Task: estimate the HSE06+D3(BJ) result for triclinic mercury thallium fluoride HgTlF6 [P-1].
Answer: volume 16.0 Å³ per atom

Task: estimate the PET-MAD-S 1.6 (machine-learned potential) result for rhombohedral silver thallium selenide AgTlSe2 [R-3m] (+2.4% (11-20) biaxial strain, out-of-plane dimension fixed).
Answer: energy relative to the unstrained cell 10.62 meV/atom and mean in-plane stress, positive in tension 2.837 GPa

Q: What does SCAN+rVV10 give for cubic tantalum iridium germanide TaIrGe [F-43m] (-1% (110) biaxial strain)?
A: The volume is 17.1 Å³ per atom.

Task: estimate the PBEsol+SOC result for tetragonal lanthanum manganese zinc nitride La6MnZnN2 [I4/mmm].
Answer: density of states within about 0.2 eV of the Fermi level 0.958 states/eV per atom, largest spin moment on one atom 3.516 μB and largest orbital moment on one atom, in size 0.012 μB

Task: estimate the GGA-PBEsol result for rhombohedral Pb3Mg2S3Se2 [R3m].
Answer: elastic Debye temperature 254.5 K

Task: estimate the r²SCAN result for trigonal magnesium zinc oxide MgZn5O6 [P31m].
Answer: energy of mixing from ZnO and MgO in the P63mc structure -3.228 meV/atom

Task: estimate the OFR2 result for orthorhombic Nb4CN3 [Fmm2].
Answer: formation energy -1.16 eV per atom

Task: estimate the PBEsol+D3(BJ) result for monoclinic ordered In1.5Ga0.5S2Te [Cm] (remark: doubtful: it includes the strain energy of another functional's geometry).
Answer: formation energy -0.42 eV per atom

Q: What does GGA-PBEsol give for tetragonal MgZnGeSe4 [I-4]?
A: The shear modulus (Hill average) is 15.19 GPa, the Young's modulus (Hill average) is 39.49 GPa, the elastic constant C11 is 49.41 GPa, the elastic constant C12 is 18.02 GPa and the elastic constant C13 is 29.92 GPa.

Q: What does AM05 give for monoclinic potassium sodium nitride KNa2N9 [C2/m]?
A: The hole mass (harmonic mean over directions) is 2.422 m_e and the energy of mixing from KN3 and NaN3 in the R-3m structure is 4.867 meV/atom.

Task: estimate the PET-OMAD-S (machine-learned potential) result for Mg3NSb [Pm-3m].
Answer: formation energy -0.69 eV per atom

Task: estimate the MACE-MPA-0 (machine-learned potential) result for TaVPd2Al2 [P-4m2].
Answer: volume 17.7 Å³ per atom